[r2SCAN+rVV10] free-standing α-PbO2-type (Pbcn) TiO2(001) slab with 6 cation layers, indexed on a 4.5 × 5.5 × 4.9 Å cell, bare (remark: the same calculation in HSE06 missed its lab check; the k-mesh can miss a band edge): average bulk-referenced IP of the two surfaces = 7.44 eV
[r2SCAN+rVV10] unsupported 5-cation-layer HfO2 (101) slab cleaved from the tetragonal P42/nmc phase, indexed on a 3.6 × 3.6 × 5.2 Å cell, with 4 × (O replaced by 2 F) on each face per 45 Å² cell (remark: not checked against measurements; it may have no barrier to the lower form; only metastable; the k-mesh can miss a band edge): VBM depth below the mean vacuum level of the two faces = 9.74 eV, electron affinity averaged over both surfaces = 4.45 eV, calculated band-gap energy (counting any surface states) = 5.29 eV
[one-shot HSE06 on r2SCAN+rVV10 orbitals and geometries] unsupported 5-cation-layer Hf0.5Zr0.5O2 (100) slab cleaved from the antipolar Pbca phase, indexed on a 10.0 × 5.2 × 5.1 Å cell, Hf and Zr in alternate planes, bare (remark: not checked against measurements; the k-mesh can miss a band edge): ionization energy of the surface with the higher vacuum level = 8.22 eV, ionization potential (IP) at the face with the lower vacuum level = 7.93 eV, χ (face with higher E_vac) = 3.08 eV, E_EA on the low-vacuum-level side of the slab = 2.80 eV, calculated band-gap energy (counting any surface states) = 5.13 eV
[HSE06 on r2SCAN+rVV10 geometries] unsupported 8-cation-layer (011) slab cleaved from ferroelectric o-ZrO2 (Pca21), polar axis c, with 3 × (O replaced by NH) on each face per 38 Å² cell (remark: this method missed its lab check; it may have no barrier to the lower form; sensitive to the arrangement of H; only metastable; the k-mesh can miss a band edge): ionization energy from the bulk VBM at the positive polar surface = 5.64 eV, ionization energy from the bulk VBM at the negative polar surface = 6.75 eV